{"formula": "CaVB4", "sg": "#191", "xc": "SevenNet-0 (machine-learned potential)", "formation energy [eV/atom]": -0.54}
{"formula": "Ca3GeF2", "sg": "Cmcm", "xc": "r2SCAN meta-GGA", "formation energy [eV/atom]": -2.42}
{"formula": "ZnPd2Al4", "sg": "#65", "xc": "DFT (PBEsol)", "formation energy [eV/atom]": -0.49}
{"formula": "TaZnGaAl", "sg": "#119", "xc": "SCAN", "remark": "doubtful: it includes the strain energy of another functional's geometry", "formation energy [eV/atom]": -0.19}
{"formula": "ordered Cs0.25K0.25Rb0.5MgBi", "sg": "#107", "xc": "AM05", "formation energy [eV/atom]": -0.45}
{"formula": "KIrTe2", "sg": "P63/mmc", "xc": "r2SCAN meta-GGA", "remark": "doubtful: two programs disagree under PBEsol", "formation energy [eV/atom]": -0.62}
{"formula": "MgMoRh2", "sg": "#123", "xc": "DFT (PBEsol)", "formation energy [eV/atom]": -0.31}
{"formula": "CsLiSe", "sg": "P4/nmm", "xc": "DFT-LDA", "formation energy [eV/atom]": -1.27}
{"formula": "NbIr5", "sg": "#65", "xc": "MACE-MPA-0 (machine-learned potential)", "formation energy [eV/atom]": -0.34}
{"formula": "Sr2MgLi", "sg": "P4mm", "xc": "PET-OMAD-S (machine-learned potential)", "formation energy [eV/atom]": 0.00}
{"formula": "LaHfNO2", "sg": "#24", "xc": "r2SCAN meta-GGA", "formation energy [eV/atom]": -3.11}
{"formula": "Ba3Mg2Cu2P4", "sg": "P-3m1", "xc": "r2SCAN meta-GGA", "formation energy [eV/atom]": -0.99}
{"formula": "NaLiGeF6", "sg": "#149", "xc": "DFT-LDA", "remark": "doubtful: it includes the strain energy of another functional's geometry", "formation energy [eV/atom]": -2.91}
{"formula": "TiSi4C5", "sg": "#82", "xc": "r2SCAN meta-GGA", "formation energy [eV/atom]": -0.27}
{"formula": "SrLaAu2Sb2", "sg": "#164", "xc": "DFT (PBEsol)", "formation energy [eV/atom]": -0.92}
{"formula": "ordered In0.75Ga0.25N", "sg": "#160", "xc": "PET-OMat-S (machine-learned potential)", "formation energy [eV/atom]": -0.05}
{"formula": "ordered Al0.5Ga0.5Pd", "sg": "#63", "xc": "HSE06 hybrid DFT", "formation energy [eV/atom]": -0.89}
{"formula": "W2Ga", "sg": "I4/mcm", "xc": "PET-OMat-S (machine-learned potential)", "formation energy [eV/atom]": 0.27}
{"formula": "InCdBiBr4Cl2", "sg": "#5", "xc": "rev-vdW-DF2", "remark": "doubtful: it includes the strain energy of another functional's geometry", "formation energy [eV/atom]": -1.02}
{"formula": "Cd3Se2Te", "sg": "#44", "xc": "rSCAN", "remark": "doubtful: it includes the strain energy of another functional's geometry", "formation energy [eV/atom]": -0.68}
{"formula": "gallium diiodide (GaI2)", "sg": "#12", "xc": "PET-OMat-S+D3(BJ) (machine-learned potential)", "formation energy [eV/atom]": -0.72}
{"formula": "Y6ZnGeN8", "sg": "P-42m", "xc": "r2SCAN+D3(BJ)", "formation energy [eV/atom]": -1.24}
{"formula": "AlSbO3", "sg": "#160", "xc": "HSE06 hybrid DFT", "formation energy [eV/atom]": -2.13}
{"formula": "YPt2NiB", "sg": "#123", "xc": "BLYP", "formation energy [eV/atom]": -0.70}